{"compound": "Al at the Σ9 (111)/(-1-15)[1-10] asymmetric tilt grain boundary in fcc Cu", "system": "substituting for Cu 1.0 Å from the boundary plane, one solute atom per 1.00 nm²", "method": "DFT-r2SCAN", "remark": "this method missed its lab check", "dopant or impurity segregation energy, bulk Cu substitutional site as zero (negative if trapped) [eV]": -0.11}